Compound & System & Theory & Remark & ⁷¹Ga quadrupolar coupling constant C_Q [MHz] \\
\hline
a-InGaZnO$_4$ cooled at a rate of 270 × 10¹² K/s & Ga atom (bonded to 6 O at 1.93 to 2.16 Å), undefected host, quenched structure no. 1 & HSE06 on r²SCAN geometries & such values missed their lab check; a learned potential made the glass & 5.8 \\